Calculated properties

formula	space group	theory	volume per atom [Å³/atom]
Zn6NPBi2	Fm-3m	PET-OMat-S (machine-learned potential)	19